Computed values

GGA-PBEsol gives BaMg2Pb3S6 (C2/m, No. 12) a hole effective mass (harmonic mean over directions) of 0.366 m0, a shear modulus (VRH average) of 27.00 GPa, a VRH Young's modulus of 69.94 GPa, a Hill-averaged Poisson ratio of 0.295 and a v_L (polycrystal) of 4.012 km s⁻¹.